Calculated properties

crystal & symmetry & theory & computed bandgap energy [eV] \\
\hline
Cd$_3$SSe$_2$ & P3m1 & PBE0@PBE & 2.18 \\